r2SCAN meta-GGA predicts that a (V_O + 2H) defect near the interface of SiO2 on the polar surfaces of GaN (0.7 Å into amorphous SiO2 from interface 1 (Ga face, (0001), of GaN)) (remark: one site in one model; not checked against measurements) has a binding energy (positive if bound) relative to 2 separate atoms of interstitial H 3.9 Å into the amorphous SiO2 (Fermi level at the VBM of GaN) of -3.11 eV, a binding energy (positive if bound) relative to 2 separate atoms of interstitial H 3.9 Å into the amorphous SiO2 (Fermi level at mid-gap of GaN) of -0.76 eV and a binding energy (positive if bound) relative to 2 separate atoms of interstitial H 3.9 Å into the amorphous SiO2 (Fermi level at the CBM of GaN) of 1.53 eV.